Task: estimate the r2SCAN+rVV10 result for Ba3 Cl7 Na1 (P6₃, no. 173).
Answer: frequency of the lowest-lying optic mode at the zone centre 41 cm⁻¹, ω_max(Γ) with LO–TO splitting 284 cm⁻¹ and mean infrared-active phonon frequency 110 cm⁻¹